At the HSE06+SOC level, an AlGaN (81.25% Al)/GaN heterostructure, pseudomorphic on Al0.5Ga0.5N(0001) shows a conduction band offset ΔE_c (positive if lower in Al0.8125Ga0.1875N) of -1.04 eV, a computed bandgap of Al0.8125Ga0.1875N of 4.93 eV and a computed bandgap of GaN of 3.29 eV. According to HSE06+SOC, a ZnCdSe (18.75% Zn)/Zn0.5Mg0.5Se0.5Te0.5 heterostructure, pseudomorphic on Zn0.125Cd0.875Se(001) has a conduction band offset ΔE_c (positive if lower in Zn0.1875Cd0.8125Se) of 1.09 eV, a valence band offset ΔE_v (positive if lower in Zn0.5Mg0.5Se0.5Te0.5) of -0.220 eV, a computed bandgap of Zn0.1875Cd0.8125Se of 1.48 eV and a computed bandgap of Zn0.5Mg0.5Se0.5Te0.5 of 2.35 eV. According to HSE06+SOC, an InGaAs (87.5% In)/In0.6875Al0.3125As0.125P0.875 heterostructure, pseudomorphic on In0.75Al0.25As(001) has a conduction band offset ΔE_c (positive if lower in In0.875Ga0.125As) of 0.808 eV, a valence band offset ΔE_v (positive if lower in In0.6875Al0.3125As0.125P0.875) of 0.365 eV, a computed bandgap of In0.875Ga0.125As of 0.353 eV and a computed bandgap of In0.6875Al0.3125As0.125P0.875 of 1.53 eV. According to HSE06+SOC, an AlGaN (31.25% Al)/AlN heterostructure, pseudomorphic on AlN(0001) has a conduction band offset ΔE_c (positive if lower in Al0.3125Ga0.6875N) of 1.06 eV, a computed bandgap of Al0.3125Ga0.6875N of 3.97 eV and a computed bandgap of AlN of 5.64 eV. At the HSE06+SOC level, InAs0.1875P0.8125/In0.5Al0.5As0.5P0.5 on In0.5Al0.5As0.5P0.5(001) shows a conduction band offset ΔE_c (positive if lower in InAs0.1875P0.8125) of 0.568 eV, a valence band offset ΔE_v (positive if lower in In0.5Al0.5As0.5P0.5) of 0.226 eV, a computed bandgap of InAs0.1875P0.8125 of 1.19 eV and a computed bandgap of In0.5Al0.5As0.5P0.5 of 1.98 eV. At the HSE06+SOC level, a GaAsSb (50% Sb)/In0.25Al0.75As0.875Sb0.125 heterostructure, pseudomorphic on InP(001) shows a conduction band offset ΔE_c (positive if lower in GaAs0.5Sb0.5) of 0.318 eV, a valence band offset ΔE_v (positive if lower in In0.25Al0.75As0.875Sb0.125) of 0.596 eV, a computed bandgap of GaAs0.5Sb0.5 of 0.741 eV and a computed bandgap of In0.25Al0.75As0.875Sb0.125 of 1.66 eV. According to HSE06+SOC, an In0.3125Ga0.6875As0.6875P0.3125/In0.4375Al0.3125Ga0.25P heterostructure, pseudomorphic on GaAs(001) has a conduction band offset ΔE_c (positive if lower in In0.3125Ga0.6875As0.6875P0.3125) of 0.290 eV, a valence band offset ΔE_v (positive if lower in In0.4375Al0.3125Ga0.25P) of 0.613 eV, a computed bandgap of In0.3125Ga0.6875As0.6875P0.3125 of 1.24 eV and a computed bandgap of In0.4375Al0.3125Ga0.25P of 2.15 eV. According to HSE06+SOC, an In0.5625Al0.0625Ga0.375As/InAlP (62.5% In) heterostructure, pseudomorphic on InP(001) has a conduction band offset ΔE_c (positive if lower in In0.5625Al0.0625Ga0.375As) of 0.771 eV, a valence band offset ΔE_v (positive if lower in In0.625Al0.375P) of 0.475 eV, a computed bandgap of In0.5625Al0.0625Ga0.375As of 0.691 eV and a computed bandgap of In0.625Al0.375P of 1.94 eV.